HgMnTe$_{2}$ (R3m) / PET-OMat-S (machine-learned potential) (remark: not the ground state) / incompressibility 35 GPa
FeCo$_{6}$Pt$_{7}$ (P4/mmm) / EAM (force field) / V/N 13 A^3/atom
Ni2GeSi (Pmn21), -1% uniaxial strain along [100] / DFT (PBE) / longest Ge–X distance (X = first-shell neighbor) 2.766 angstrom / avg. transverse strain ε$_{T}$ 0.409 %
MgCdZn$_{2}$O$_{4}$ (P1) / SevenNet-0 (machine-learned potential) / formation enthalpy -1.6 eV/atom